DFT results

[r2SCAN with HSE06 band edges] ZnAlON [Pmc21], O on N's site: (+1/0) donor level above the valence band = 3.40 eV, (+1/0) donor level below the conduction band = 0.05 eV
[r2SCAN with HSE06 band edges] orthorhombic VBa2N3 [Cmce], native N interstitial (remark: further charges may be stable): (+3/+2) triple donor level above the valence band = 0.05 eV, (+1/0) donor level above the valence band = 0.58 eV
[HSE06] corundum (Al2O3), complex formed by a substitutional Hf impurity at the Al site and a substitutional Cl impurity at the O site (remark: the host may rearrange around Cl_O–Hf_Al(-2); the host may rearrange around Cl_O–Hf_Al(-3); some electrons of Cl_O–Hf_Al(-3) may be the host's own; a lower state of Cl_O–Hf_Al(-3) may be missing): (-2/-3) triple acceptor level above the valence band = 8.00 eV, (-2/-3) triple acceptor level below the conduction band = 0.12 eV
[DD-RSH-CAM] anti-Ruddlesden-Popper Ca4Sb2O, vacancy on the O sublattice (remark: further charges may be stable): (+2/+1) double donor level above the valence band = 0.06 eV, (+2/+1) double donor level below the conduction band = 1.67 eV, (+1/0) donor level above the valence band = 1.10 eV, (+1/0) donor level below the conduction band = 0.63 eV
[HSE06] Si42.86N57.14 glass, interstitial C atom, mean value for the sites sampled (remark: this method failed its lab check in oxides; a learned potential made the glass): (+1/-2) transition level above the valence band = 2.16 eV, (+1/-2) transition level below the conduction band = 2.05 eV
[r2SCAN with HSE06 band edges] monoclinic MgSrP3O2N5 [P2_1/c], substitutional Mn impurity at the Mg site: (+2/+1) double donor level above the valence band = 0.14 eV, (+2/+1) double donor level below the conduction band = 5.47 eV, (+1/0) donor level above the valence band = 1.51 eV, (+1/0) donor level below the conduction band = 4.10 eV
[HSE06] rhombohedral Bi2Se3 [R-3m], O on Se's site, site 6c at 0 0 0.21 (remark: further charges may be stable): (+4/0) transition level above the valence band = 0.04 eV, (+4/0) transition level below the conduction band = 0.82 eV
[HSE06] rhombohedral AlLaO3 [R-3c], complex formed by a substitutional Sr impurity at the La site and a substitutional F impurity at the O site: (+1/0) donor level above the valence band = 0.09 eV, (+1/0) donor level below the conduction band = 5.37 eV
[HSE06] Ba3CaSi2 [Ibam], interstitial H: (+1/-1) transition level above the valence band = 0.21 eV, (+1/-1) transition level below the conduction band = 0.13 eV
[HSE06] monoclinic ordered ZrSe0.5S1.5 [C2/m], substitutional Nb impurity at the Zr site, Wyckoff position 4i (0.25, 0, 0.12): (+1/0) donor level above the valence band = 0.86 eV, (+1/0) donor level below the conduction band = 0.48 eV, (0/-1) acceptor level above the valence band = 1.23 eV, (0/-1) acceptor level below the conduction band = 0.12 eV
[DD-RSH-CAM] monoclinic Tl3BSe3 [P2_1/m], native B interstitial (remark: further charges may be stable): (+3/+1) transition level above the valence band = 0.37 eV, (+3/+1) transition level below the conduction band = 0.93 eV, (+1/0) donor level above the valence band = 0.69 eV, (+1/0) donor level below the conduction band = 0.61 eV, (0/-1) acceptor level above the valence band = 0.96 eV, (0/-1) acceptor level below the conduction band = 0.34 eV
[HSE06] skutterudite IrP3 [Im-3], O on P's site: (0/-1) acceptor level above the valence band = 0.08 eV, (0/-1) acceptor level below the conduction band = 0.64 eV
[HSE06] CuAu-ordered GaSb0.5As0.5, vacancy on the Ga sublattice (remark: further charges may be stable): (+1/-1) transition level above the valence band = 0.20 eV, (+1/-1) transition level below the conduction band = 0.47 eV, (-1/-2) double acceptor level above the valence band = 0.58 eV, (-1/-2) double acceptor level below the conduction band = 0.08 eV
[r2SCAN with HSE06 band edges] baghdadite (ZrCa3Si2O9), substitutional Nb impurity at the Zr site: (+1/0) donor level above the valence band = 4.14 eV, (+1/0) donor level below the conduction band = 2.20 eV, (0/-1) acceptor level above the valence band = 5.29 eV, (0/-1) acceptor level below the conduction band = 1.04 eV, (-1/-2) double acceptor level above the valence band = 6.17 eV, (-1/-2) double acceptor level below the conduction band = 0.17 eV
[r2SCAN with HSE06 band edges] Ti2O(PO4)2 [P-1], O vacancy, site 2i at 0.13 0.78 0.98: (+2/0) transition level above the valence band = 2.92 eV, (+2/0) transition level below the conduction band = 1.88 eV
[DD-RSH-CAM] cubic Y2O3 [Ia-3], O vacancy: (+2/+1) double donor level above the valence band = 4.03 eV, (+2/+1) double donor level below the conduction band = 3.02 eV, (+1/0) donor level above the valence band = 5.22 eV, (+1/0) donor level below the conduction band = 1.84 eV, (0/-1) acceptor level above the valence band = 6.44 eV, (0/-1) acceptor level below the conduction band = 0.62 eV
[r2SCAN with HSE06 band edges] CaNb2O4 [Pbcm], F on O's site, site 4d at 0.49 0.64 0.25 (remark: further charges may be stable): (+1/-1) transition level above the valence band = 0.93 eV, (+1/-1) transition level below the conduction band = 1.15 eV
[DD-RSH-CAM] monoclinic Zr3Sr2O8 [C2/m], substitutional Li impurity at the Sr site: (0/-1) acceptor level above the valence band = 2.24 eV, (0/-1) acceptor level below the conduction band = 4.95 eV
[DD-RSH-CAM] rhombohedral GeTe, substitutional Al impurity at the Ge site: (+1/0) donor level above the valence band = 0.13 eV, (+1/0) donor level below the conduction band = 0.43 eV, (0/-1) acceptor level above the valence band = 0.25 eV, (0/-1) acceptor level below the conduction band = 0.32 eV
[r2SCAN with HSE06 band edges] monoclinic TaLaBa2O6 [P2_1/c], antisite La on the Ta sublattice (remark: further charges may be stable): (0/-2) transition level above the valence band = 1.35 eV, (0/-2) transition level below the conduction band = 3.74 eV
[HSE06] chalcopyrite BeGeP2, substitutional Co impurity at the Ge site: (0/-1) acceptor level above the valence band = 0.26 eV, (0/-1) acceptor level below the conduction band = 1.36 eV, (-1/-2) double acceptor level above the valence band = 0.83 eV, (-1/-2) double acceptor level below the conduction band = 0.79 eV
[HSE06] monoclinic GeNb2Te4 [P2_1/c], substitutional As impurity at the Te site, atomic position 4e: 0.06, 0.01, 0.38: (0/-1) acceptor level above the valence band = 0.03 eV, (0/-1) acceptor level below the conduction band = 0.21 eV
[HSE06] trigonal SnGaBaH [P3m1], vacancy on the Ga sublattice: (-2/-3) triple acceptor level above the valence band = 0.60 eV, (-2/-3) triple acceptor level below the conduction band = 0.22 eV
[HSE06] stannite HgCu2GeS4, substitutional Cr impurity at the Cu site: (+1/0) donor level above the valence band = 0.86 eV, (+1/0) donor level below the conduction band = 0.22 eV